Task: estimate the HISS result for near-interface oxygen vacancy in a-Al2O3/a-SiO2 (a-Al2O3 side, 5.2 Å from interface 1, site with 4 Al nearest neighbors) (remark: one site in one model; not converged with the cell's size; the same calculation in HSE06 missed its lab check).
Answer: effective U for charge state -1 -0.55 eV